DFT results

Calculations on the point defect Se_P (site 2 of 2) in RbP2H3O6 (space group P-1) (on 1 of 4 sublattice sites) with mBEEF (remark: doubtful: it includes the strain energy of another functional's geometry) yield a substitution energy E_sub of 5.92 eV.
With DFT (LDA), we obtain for the point defect Br_S (next to 3 Mo) in WMoS2Te2 (space group R3m) (on 1 of 8 sublattice sites) (remark: doubtful: it includes the strain energy of another functional's geometry) a substitution energy E_sub of 0.91 eV.
Calculations on LaTa2Ru3 (space group P4/mmm) with hybrid DFT (HSE06) yield a theoretical VBM–CBM gap of 0.00 eV.
With HISS, we obtain for a (11-20) slab of Sc4GaGeC2 (space group P-6m2) (4.9-Å-thick slab) (remark: doubtful: it includes the strain energy of another functional's geometry) a surface energy of 1.63 J/m².
Calculations on a vanadium dopant on a Ti site in Ti2CAs (space group R-3m) (on 1 of 14 sublattice sites) with DFT (r2SCAN) yield a density of states within about 0.4 eV of the Fermi energy of 0.554 states/eV per atom.
With DFT (r2SCAN), we obtain for the neutral point defect Zn_Ge in CaZnGe (space group P63/mmc) (calculated in a cell of 24 atoms) a density of states within about 0.4 eV of the Fermi energy of 0.248 states/eV per atom.
Calculations on Mo2N3 (space group Cm) with MACE-MPA-0 (machine-learned potential) yield a lowest optical-branch frequency at the BZ center (negative for an imaginary mode) of 112.5 1/cm.
With DFT (LDA), we obtain for NaLi2Nb3Rh3In3 (space group Imm2) (remark: doubtful: it includes the strain energy of another functional's geometry) an enthalpy of mixing ΔH_mix from the F-43m end members LiNbRhIn and NaNbRhIn of 4.962 meV/atom.